Task: estimate the MACE-MPA-0 (machine-learned potential) result for Zn3BN3 [P4/mmm, no. 123].
Answer: volume 11 Å3/atom

Task: estimate the r2SCAN+SOC result for a Zr-for-Hf substitution (Zr_{Hf}) in Ti2HfCN2 [P-3m1, no. 164] (25% Zr-doped).
Answer: DOS within ~0.4 eV of E_F 0.328 states/eV per atom

Q: What does DFT-r2SCAN give for V5Al [C2/m]?
A: The lattice parameter along the a axis is 4.318 Å, the unit-cell edge length b is 12.38 Å and the c-axis length is 3.048 Å.

Q: What does PET-OMat-S (machine-learned potential) give for a Pd-for-In substitution (Pd_{In}) in In2Si2O7 [C2/m, no. 12] (1 of 6 replaced)?
A: The substitutional energy is 4.4 eV.

Q: What does PET-MAD-S 1.6 (machine-learned potential) give for BeCdHgTe3 [Cm, no. 8]?
A: The formation energy is -0.4 eV/atom.

Task: estimate the PET-OMAD-S (machine-learned potential) result for Pt2Pd7(10-10) surface [P-62m, no. 189] (film thickness 19.7 Å).
Answer: surface energy γ 1.6 J/m2

Task: estimate the TM result for Au4Ag7 [P-6m2].
Answer: DOS within ~0.4 eV of E_F 0.282 states/eV per atom

Task: estimate the DFT (LDA) result for the (11-20) surface of ScCu4P2 [R-3m] (7.8 Å film) (remark: doubtful).
Answer: work function 4.4 eV

Task: estimate the DFT-r2SCAN result for Mg6Pt2Ag(10-11) surface [P-3m1, no. 164] (film thickness 14.4 Å).
Answer: surface energy γ 0.9 J/m2

Q: What does PET-OMat-S (machine-learned potential) give for Sc2TeSe [P63/mmc]?
A: The G_H is 39.47 GPa, the aggregate Young's modulus Y (VRH) is 99.93 GPa, the elastic stiffness coefficient c11 is 106.6 GPa, the elastic stiffness coefficient c12 is 46.54 GPa, the elastic stiffness coefficient c13 is 53.31 GPa and the elastic stiffness coefficient c33 is 123.3 GPa.

Q: What does DFT-PBEsol give for Ca4Zn3In(100) surface [I4/mmm, no. 139] (film thickness 13.0 Å)?
A: The DOS within ~0.2 eV of E_F is 0.714 states/eV per atom.

Q: What does DFT-r2SCAN give for CsCuF3(101) surface [P4/mbm, no. 127] (film thickness 11.7 Å)?
A: The EA is 5.1 eV.

Q: What does PBEsol+D3(BJ) give for a two-dimensional (2D) nanosheet of In2Ga6Se7S [Cm, no. 8] (2L) (remark: doubtful)?
A: The EA is 3.9 eV.

Task: estimate the LAK result for neutral antisite Si on the Ag sublattice (Si_{Ag}) (site 4 of 4) in CaAg4Al8Si [P4mm, no. 99] (supercell of 28 atoms).
Answer: DOS within ~0.4 eV of E_F 0.261 states/eV per atom

Task: estimate the WC result for a Li-for-Hf substitution (Li_{Hf}) in delta-HfN (25% Li-doped).
Answer: DOS within ~0.4 eV of E_F 0.120 states/eV per atom

Task: estimate the DFT-HSE06 result for Fe13Co3 [P4/mmm, no. 123].
Answer: calculated VBM–CBM gap 0.0 eV

Q: What does N12 give for CaZnP [C2/m, no. 12]?
A: The compression modulus is 65 GPa.

Task: estimate the WC result for a neutral Au-on-Zr antisite in Zr3Rh2AuAl3 [P-62m] (27-atom cell).
Answer: DOS within ~0.4 eV of E_F 0.493 states/eV per atom

Q: What does DFT-PBEsol give for a Sn-for-I substitution (Sn_{I}) (site 1 of 2) in RbAuI4O12 [C2, no. 5] (1 of 8 replaced)?
A: The substitutional energy is -0.9 eV.

Task: estimate the PBEsol+SOC result for PuRu(110) surface [Pm-3m, no. 221] (film thickness 4.7 Å) (remark: doubtful).
Answer: net spin moment 2.0 Bohr magnetons per atom

Task: estimate the DFT-r2SCAN result for Be2La2O5 [C2/c, no. 15].
Answer: lattice parameter along the a axis 7.534 Å, unit-cell edge length b 7.350 Å and c-axis length 7.432 Å

Q: What does DFT-HSE06 give for Sc substituting for Ba (6-fold site) in Ba3P2O8 [R-3m] (8.33% Sc) (remark: doubtful: the cells may differ in a second way, such as a distortion that only some of them made, so their differences needn't come from the stated change)?
A: The calculated maximum gap around the Fermi energy is 4.502 eV, the calculated energy of the lowest unoccupied state relative to the highest occupied state is 2.357 eV and the largest local magnetic moment (spin contribution) is 0.748 μ_B.

Task: estimate the DFT-r2SCAN result for theta-Al2O3(100) surface [C2/m, no. 12] (film thickness 5.7 Å).
Answer: EA 2.1 eV
When Al2O3 (phase not stated) is measured, the electron affinity is 1.92 eV.

Task: estimate the PBEsol+DMFT result for Sc3CoIn [P6_3/mmc, no. 194].
Answer: long-time d-shell moment in the paramagnet (maximum over sites) 0.056 μ_B, largest instantaneous d-shell magnetic moment 1.367 μ_B and quasiparticle mass enhancement factor m*/m_b 1.024